DFT results

| Formula | Symmetry | Case | Theory | Result | observed |
|---|---|---|---|---|---|
| InGa3Sb4 | I-42m | - | DFT-LDA | calculated bandgap energy 0.00 eV | Ga0.75In0.25Sb (alloy, F-43m): band gap 0.5 eV (polycrystal, 300 K, electrical and optical) |
| rhombohedral RbCrS2 | R3m | - | PBEsol+DMFT | largest persistent d-electron local moment in the paramagnet 3.155 Bohr magnetons; largest instantaneous d-shell magnetic moment 3.353 Bohr magnetons | - |
| GaAlB2Sb4 | Pmm2 | +3% biaxial strain in the (001) plane | DFT (PBEsol) | strain energy per atom 14.30 meV atom⁻¹; ⟨σ∥⟩ (tension positive) 3.273 GPa | - |
| rhombohedral KTlSn2Br6 | R3 | - | SOGGA | formation enthalpy -1.08 eV/atom | - |